crystal, symmetry, case, method, remark, ΔE_f [eV atom⁻¹]
WMoSe2Te2, Cm, -, optB88-vdW, doubtful: it includes the strain energy of another functional's geometry, -0.3
HgB2SnO6, R-3, -, HSE06 hybrid DFT, -, -1.8
Y2Ag2Sn, P4/mbm, -, HSE06 hybrid DFT, doubtful: it includes the strain energy of another functional's geometry, -0.5
ZrTa5Ru8Ga2, P2/m, -, HSE06 hybrid DFT, doubtful: it includes the strain energy of another functional's geometry, -0.7
Pb4Cd2Te3Se3, C2, -, HSE06 hybrid DFT, -, -0.5
Ti2MoPd, Fm-3m, -, DFT (PBEsol), -, -0.4
ZrIrP, P-62m, -, DFT (PBEsol), -, -1.2
Co4SiGe, Pmn21, -, SevenNet-l3i5 (machine-learned potential), -, -0.3
SrAuZnSi2, I-4m2, -, N12, doubtful: it includes the strain energy of another functional's geometry, -0.4
CuAu3Li16, I4/m, -, r2SCAN+SOC, -, -0.2
Hf3TiMo4N4, I4mm, -, DFT (PBEsol), -, -1.2
Ga6Sn, P4/nbm, -, r2SCAN meta-GGA, -, 0.1
BaCoO3, Cmcm, -, r2SCAN+rVV10, -, -2.0
Ta3NbS8, R-3m, -, HSE06+D3(BJ), doubtful: it includes the strain energy of another functional's geometry, -1.2
MgCd3Ta4Cu16, P-43m, -, PET-OMAD-S (machine-learned potential), -, 0.1
Ir4Co8NiPt, C2, -, PET-OMat-S (machine-learned potential), -, 0.0
CuGePS, R3m, -, SevenNet-l3i5 (machine-learned potential), -, -0.2
Sn4SSe7, Cm, "free-standing 2D crystal, 1L nanosheet", SCAN, doubtful: it includes the strain energy of another functional's geometry, -0.3
Ta4V4Ga3Ge, P2/m, -, r2SCAN+SOC, -, -0.3
K2BC3N3, Fdd2, -, DFT-LDA, doubtful: it includes the strain energy of another functional's geometry, -0.3
FeMn3Co2Pt4, Amm2, -, PET-OMat-S (machine-learned potential), not the ground state, -0.1
CsYbI3, Pnma, -, BEEF-vdW, doubtful: it includes the strain energy of another functional's geometry, -1.9
WMoSSe3, P2/m, -, r2SCAN+rVV10, doubtful: it includes the strain energy of another functional's geometry, -0.8
AgRh5Se8, F-43m, -, r2SCAN meta-GGA, -, -0.4
Ir4Ni5, I4/mmm, -, PET-OMat-S (machine-learned potential), -, 0.0
PdCuZnAl, F-43m, -, r2SCAN+SOC, -, -0.5
Sn3Ge2Si, I-4m2, -, HSE06 hybrid DFT, doubtful: it includes the strain energy of another functional's geometry, 0.1
Na3Cu3P2Se8, P1, -, PBEsol+D3, doubtful: it includes the strain energy of another functional's geometry, -0.4
Zn2ZrF8, C2/m, -, WC, doubtful: it includes the strain energy of another functional's geometry, -3.0
MgIn2Ga2, P4/mbm, -, DFT (PBEsol), -, 0.0
MgPt5Zn4, P4/mmm, -, WC, doubtful: it includes the strain energy of another functional's geometry, -0.6
Al4SeS3Te2, Cm, -, r2SCAN meta-GGA, -, -1.0